Calculated properties

With rev-vdW-DF2, we obtain for the band of the Mo-O stretch of O bonded to Ga and Mo (mixed with the Ga-O stretch of O bonded to Ga and Mo; bend of OH bonded to two Zn; one mode per cell) at the reacting site before the step O-H* + O-MoO2Cl* → (O)2MoO2* + HCl (earlier: MoO2Cl2 binds at O-H and loses Cl as HCl) on amorphous InGaZnO₄ with a surface OH density of 6.9 nm⁻² (A_cell = 1.2 nm²) (remark: not checked against measurements; one small patch, and a learned potential made the glass) an IR intensity per cell with the field normal to the surface of 8.9 km/mol.

Calculations on the band of the wag of NH2 bonded to Hf (mixed with the torsion of NH2 bonded to Hf; one mode per cell) at the reacting site after the step N-HfCl2(NH2)* + NH3 → N-HfCl(NH2)2* + HCl (earlier: HfCl4 binds at N-H and loses Cl as HCl, then NH3 replaces the grafted group's Cl with NH2, releasing HCl) on β-Si3N4(0001) with 6.0 NH2 and 6.0 NH per nm² (1.5 nm² cell) with r2SCAN+rVV10 (remark: such values missed their lab check in r2SCAN+rVV10; the product may have lower forms; less sure, as it couples to atoms that were held) yield a harmonic vibrational frequency of 480 cm^-1 and a harmonic frequency ω of the deuterated analog (D for H) of 369 cm^-1.